Relaxed structures from a DFT study of these cases, among others:
- the reaction N(surface) + H2O(g) + 1/2 H2(g) → O(surface) + NH3(g) on initially bare cubic TaN(100), after replacing 1.3 N per nm² by O
- the reaction N(surface) + 1/2 O2(g) → O(surface) + 1/2 N2(g) on initially bare cubic TaN(100), after replacing 1.3 N per nm² by O
- the removal of one surface atom as TaO(g) on initially bare cubic TaN(100), after replacing 1.3 N per nm² by O
- the removal of one surface atom as NO(g) on initially bare cubic TaN(100), after replacing 1.3 N per nm² by O
- the removal of one surface atom as Ta(g) on bare cubic TaN(100)
- the reaction N(surface) + H2O(g) + 1/2 H2(g) → O(surface) + NH3(g) on initially bare cubic TaN(100), after replacing 2.6 N per nm² by O
- the reaction N(surface) + 1/2 O2(g) → O(surface) + 1/2 N2(g) on initially bare cubic TaN(100), after replacing 2.6 N per nm² by O
- the removal of one surface atom as TaO(g) on initially bare cubic TaN(100), after replacing 2.6 N per nm² by O

They can include metastable forms and reference structures, such as a clean host or a free molecule. Learned potentials proposed many of the starting structures, and made any amorphous part.

The surface at one coverage (N31OTa32, net moment 0.7 μB), relaxed in r2SCAN+rVV10 with the first 32 atoms held:
64
Lattice="8.7743 0 0 0 8.7743 0 0 0 26" pbc="T T F"
N 0 0 2
Ta 2.194 0 2
N 4.387 0 2
Ta 6.581 0 2
Ta 0 2.194 2
N 2.194 2.194 2
Ta 4.387 2.194 2
N 6.581 2.194 2
N 0 4.387 2
Ta 2.194 4.387 2
N 4.387 4.387 2
Ta 6.581 4.387 2
Ta 0 6.581 2
N 2.194 6.581 2
Ta 4.387 6.581 2
N 6.581 6.581 2
Ta 0 0 4.194
N 2.194 0 4.194
Ta 4.387 0 4.194
N 6.581 0 4.194
N 0 2.194 4.194
Ta 2.194 2.194 4.194
N 4.387 2.194 4.194
Ta 6.581 2.194 4.194
Ta 0 4.387 4.194
N 2.194 4.387 4.194
Ta 4.387 4.387 4.194
N 6.581 4.387 4.194
N 0 6.581 4.194
Ta 2.194 6.581 4.194
N 4.387 6.581 4.194
Ta 6.581 6.581 4.194
N 4.262 0.013 6.414
N 8.602 0.171 6.361
N 2.223 2.118 6.376
N 6.62 2.156 6.391
Ta 4.397 2.376 6.404
Ta 2.372 4.377 6.423
Ta 6.398 4.378 6.404
N 8.76 4.511 6.413
Ta 4.397 6.402 6.423
N 6.656 6.553 6.376
Ta 0.093 6.756 6.419
Ta 2.018 8.682 6.418
Ta 0.038 2.307 6.532
N 2.236 6.538 6.455
Ta 6.467 8.738 6.532
Ta 4.491 0.002 8.45
Ta 8.731 0.043 8.433
Ta 2.059 2.25 8.44
Ta 8.772 4.284 8.449
Ta 4.383 4.391 8.439
Ta 6.524 6.717 8.44
Ta 6.624 2.15 8.459
N 4.348 2.179 8.64
N 6.595 4.426 8.639
N 0.012 6.589 8.589
N 2.184 8.763 8.589
N 2.171 4.449 8.661
N 4.325 6.603 8.661
N 6.606 0.049 8.944
N 8.726 2.169 8.942
Ta 2.184 6.59 9.094
O 2.168 6.608 10.816

The surface at one coverage (N30O2Ta32, net moment 1.3 μB), relaxed in r2SCAN+rVV10 with the first 32 atoms held:
64
Lattice="8.7743 0 0 0 8.7743 0 0 0 26" pbc="T T F"
N 0 0 2
Ta 2.194 0 2
N 4.387 0 2
Ta 6.581 0 2
Ta 0 2.194 2
N 2.194 2.194 2
Ta 4.387 2.194 2
N 6.581 2.194 2
N 0 4.387 2
Ta 2.194 4.387 2
N 4.387 4.387 2
Ta 6.581 4.387 2
Ta 0 6.581 2
N 2.194 6.581 2
Ta 4.387 6.581 2
N 6.581 6.581 2
Ta 0 0 4.194
N 2.194 0 4.194
Ta 4.387 0 4.194
N 6.581 0 4.194
N 0 2.194 4.194
Ta 2.194 2.194 4.194
N 4.387 2.194 4.194
Ta 6.581 2.194 4.194
Ta 0 4.387 4.194
N 2.194 4.387 4.194
Ta 4.387 4.387 4.194
N 6.581 4.387 4.194
N 0 6.581 4.194
Ta 2.194 6.581 4.194
N 4.387 6.581 4.194
Ta 6.581 6.581 4.194
N 6.515 2.194 6.349
N 6.515 6.581 6.349
Ta 2.345 0 6.406
N 2.131 2.195 6.442
Ta 4.316 2.193 6.407
Ta 2.345 4.388 6.406
N 8.766 4.386 6.398
N 2.131 6.581 6.442
Ta 4.316 6.581 6.407
N 8.766 8.773 6.396
Ta 6.371 0 6.458
Ta 6.371 4.388 6.458
Ta 8.724 2.193 6.56
Ta 8.724 6.579 6.56
Ta 0.025 0.002 8.448
Ta 4.433 0 8.427
Ta 6.744 2.194 8.446
Ta 0.025 4.389 8.45
Ta 4.433 4.387 8.427
Ta 6.744 6.58 8.446
N 2.207 0 8.586
N 4.403 2.194 8.578
N 2.208 4.387 8.587
N 4.403 6.581 8.578
N 6.616 0 8.757
N 0.101 2.195 8.812
N 6.616 4.387 8.758
N 0.101 6.582 8.812
Ta 2.222 2.193 9.102
Ta 2.222 6.58 9.102
O 2.344 2.192 10.813
O 2.343 6.58 10.813

The surface at one coverage (N28O4Ta32, net moment 2.3 μB), relaxed in r2SCAN+rVV10 with the first 32 atoms held:
64
Lattice="8.7743 0 0 0 8.7743 0 0 0 26" pbc="T T F"
N 0 0 2
Ta 2.194 0 2
N 4.387 0 2
Ta 6.581 0 2
Ta 0 2.194 2
N 2.194 2.194 2
Ta 4.387 2.194 2
N 6.581 2.194 2
N 0 4.387 2
Ta 2.194 4.387 2
N 4.387 4.387 2
Ta 6.581 4.387 2
Ta 0 6.581 2
N 2.194 6.581 2
Ta 4.387 6.581 2
N 6.581 6.581 2
Ta 0 0 4.194
N 2.194 0 4.194
Ta 4.387 0 4.194
N 6.581 0 4.194
N 0 2.194 4.194
Ta 2.194 2.194 4.194
N 4.387 2.194 4.194
Ta 6.581 2.194 4.194
Ta 0 4.387 4.194
N 2.194 4.387 4.194
Ta 4.387 4.387 4.194
N 6.581 4.387 4.194
N 0 6.581 4.194
Ta 2.194 6.581 4.194
N 4.387 6.581 4.194
Ta 6.581 6.581 4.194
N 6.588 2.186 6.332
N 4.379 4.395 6.332
N 2.188 6.586 6.334
N 0.005 8.769 6.334
Ta 2.234 0.04 6.378
Ta 0.028 2.22 6.401
Ta 4.366 2.173 6.384
Ta 2.166 4.361 6.401
Ta 6.601 4.408 6.384
Ta 8.734 6.54 6.378
Ta 4.414 6.609 6.401
Ta 6.554 8.747 6.401
Ta 4.405 0.003 8.301
Ta 2.195 2.212 8.302
Ta 8.771 4.369 8.301
Ta 6.563 6.579 8.302
N 2.312 0.118 8.531
N 8.656 6.463 8.531
N 4.325 2.132 8.605
N 0.085 2.26 8.64
N 2.108 4.322 8.64
N 6.642 4.449 8.605
N 4.452 6.666 8.64
N 6.514 8.689 8.639
Ta 1.095 7.68 9.399
Ta 5.484 3.291 9.617
Ta 7.843 0.931 9.67
Ta 3.126 5.65 9.671
O 6.617 2.159 10.611
O 4.35 4.424 10.611
O 2.111 6.671 10.872
O 0.083 8.685 10.875

The surface at one coverage (N28O4Ta32, net moment 1.2 μB), relaxed in r2SCAN+rVV10 with the first 32 atoms held:
64
Lattice="8.7743 0 0 0 8.7743 0 0 0 26" pbc="T T F"
N 0 0 2
Ta 2.194 0 2
N 4.387 0 2
Ta 6.581 0 2
Ta 0 2.194 2
N 2.194 2.194 2
Ta 4.387 2.194 2
N 6.581 2.194 2
N 0 4.387 2
Ta 2.194 4.387 2
N 4.387 4.387 2
Ta 6.581 4.387 2
Ta 0 6.581 2
N 2.194 6.581 2
Ta 4.387 6.581 2
N 6.581 6.581 2
Ta 0 0 4.194
N 2.194 0 4.194
Ta 4.387 0 4.194
N 6.581 0 4.194
N 0 2.194 4.194
Ta 2.194 2.194 4.194
N 4.387 2.194 4.194
Ta 6.581 2.194 4.194
Ta 0 4.387 4.194
N 2.194 4.387 4.194
Ta 4.387 4.387 4.194
N 6.581 4.387 4.194
N 0 6.581 4.194
Ta 2.194 6.581 4.194
N 4.387 6.581 4.194
Ta 6.581 6.581 4.194
N 6.527 6.607 6.338
Ta 6.317 0.007 6.369
N 2.177 2.214 6.417
Ta 4.366 2.195 6.405
N 6.605 2.182 6.43
Ta 2.425 4.426 6.352
N 2.142 6.585 6.412
Ta 4.347 6.616 6.398
Ta 2.355 8.77 6.434
N 0.022 4.373 6.453
Ta 6.423 4.38 6.487
Ta 8.713 6.546 6.506
N 8.749 8.743 6.47
Ta 0.017 2.182 6.661
Ta 4.357 0.007 8.412
Ta 4.573 4.394 8.443
O 2.362 4.664 8.429
Ta 6.696 6.473 8.424
N 6.496 8.628 8.472
Ta 8.696 0.075 8.625
Ta 2.086 2.149 8.586
Ta 6.701 2.147 8.613
N 4.376 2.219 8.618
Ta 0.023 4.258 8.607
N 4.4 6.574 8.569
N 0.12 6.533 8.662
N 2.123 0.07 8.75
N 6.698 4.319 8.876
Ta 2.228 6.747 9.069
O 7.904 1.31 9.912
O 1.015 3.141 9.853
O 2.325 6.594 10.781

The surface at one coverage (N26O6Ta32, net moment 3.3 μB), relaxed in r2SCAN+rVV10 with the first 32 atoms held:
64
Lattice="8.7743 0 0 0 8.7743 0 0 0 26" pbc="T T F"
N 0 0 2
Ta 2.194 0 2
N 4.387 0 2
Ta 6.581 0 2
Ta 0 2.194 2
N 2.194 2.194 2
Ta 4.387 2.194 2
N 6.581 2.194 2
N 0 4.387 2
Ta 2.194 4.387 2
N 4.387 4.387 2
Ta 6.581 4.387 2
Ta 0 6.581 2
N 2.194 6.581 2
Ta 4.387 6.581 2
N 6.581 6.581 2
Ta 0 0 4.194
N 2.194 0 4.194
Ta 4.387 0 4.194
N 6.581 0 4.194
N 0 2.194 4.194
Ta 2.194 2.194 4.194
N 4.387 2.194 4.194
Ta 6.581 2.194 4.194
Ta 0 4.387 4.194
N 2.194 4.387 4.194
Ta 4.387 4.387 4.194
N 6.581 4.387 4.194
N 0 6.581 4.194
Ta 2.194 6.581 4.194
N 4.387 6.581 4.194
Ta 6.581 6.581 4.194
Ta 8.712 2.134 6.336
Ta 6.469 4.272 6.302
Ta 4.325 6.521 6.336
Ta 2.081 8.659 6.302
Ta 6.682 0.102 6.356
Ta 4.466 2.272 6.352
Ta 2.295 4.489 6.356
Ta 0.078 6.66 6.352
N 5.363 0.974 7.855
N 3.168 3.169 7.855
N 0.976 5.361 7.855
N 7.555 7.556 7.855
N 0.208 2.4 8.295
N 4.596 6.787 8.295
N 2.377 0.183 8.365
N 6.764 4.57 8.365
Ta 0.17 0.218 8.573
Ta 6.799 2.363 8.573
Ta 4.557 4.605 8.573
Ta 2.412 6.75 8.573
Ta 3.636 1.44 9.266
Ta 1.594 3.785 9.283
Ta 8.024 5.827 9.266
Ta 5.982 8.172 9.282
O 5.115 2.921 9.643
O 0.728 7.308 9.643
N 7.353 0.771 9.723
N 2.966 5.159 9.723
O 4.508 0.128 10.335
O 2.325 2.313 10.335
O 0.121 4.515 10.335
O 6.712 6.7 10.335

The surface at one coverage (N24O8Ta32, net moment 1.8 μB), relaxed in r2SCAN+rVV10 with the first 32 atoms held:
64
Lattice="8.7743 0 0 0 8.7743 0 0 0 26" pbc="T T F"
N 0 0 2
Ta 2.194 0 2
N 4.387 0 2
Ta 6.581 0 2
Ta 0 2.194 2
N 2.194 2.194 2
Ta 4.387 2.194 2
N 6.581 2.194 2
N 0 4.387 2
Ta 2.194 4.387 2
N 4.387 4.387 2
Ta 6.581 4.387 2
Ta 0 6.581 2
N 2.194 6.581 2
Ta 4.387 6.581 2
N 6.581 6.581 2
Ta 0 0 4.194
N 2.194 0 4.194
Ta 4.387 0 4.194
N 6.581 0 4.194
N 0 2.194 4.194
Ta 2.194 2.194 4.194
N 4.387 2.194 4.194
Ta 6.581 2.194 4.194
Ta 0 4.387 4.194
N 2.194 4.387 4.194
Ta 4.387 4.387 4.194
N 6.581 4.387 4.194
N 0 6.581 4.194
Ta 2.194 6.581 4.194
N 4.387 6.581 4.194
Ta 6.581 6.581 4.194
Ta 8.671 2.091 6.312
Ta 6.477 4.283 6.312
Ta 4.283 6.478 6.312
Ta 2.09 8.67 6.312
Ta 6.664 0.083 6.356
Ta 4.471 2.278 6.357
Ta 2.277 4.471 6.356
Ta 0.084 6.665 6.357
N 5.365 0.978 7.867
N 3.171 3.171 7.867
N 0.978 5.365 7.867
N 7.558 7.559 7.867
N 2.375 0.182 8.407
N 0.182 2.376 8.407
N 6.762 4.569 8.407
N 4.569 6.763 8.407
Ta 0.219 0.219 8.548
Ta 6.8 2.413 8.549
Ta 4.606 4.606 8.548
Ta 2.413 6.8 8.548
Ta 3.672 1.48 9.233
Ta 1.48 3.675 9.224
Ta 8.059 5.867 9.233
Ta 5.867 8.062 9.224
O 7.332 0.751 9.659
O 5.136 2.943 9.659
O 2.944 5.138 9.659
O 0.749 7.33 9.659
O 4.557 0.169 10.342
O 2.363 2.364 10.342
O 0.169 4.557 10.342
O 6.749 6.751 10.342
